Calculated properties

At the HSE level, a strontium substitutional on zirconium in m-O2Zr (charge -1, spin 1/2, about C1 symmetry, nucleus: Zr with 7 O at 2.03 to 2.32 Å, 3.92 Å from the atom with the most spin) (remark: this charge is never the stable one; the isotropic part is numerically unsure by about 3 MHz; the isotropic part lacks core polarization) shows an a_iso(⁹¹Zr) of -7.97 MHz.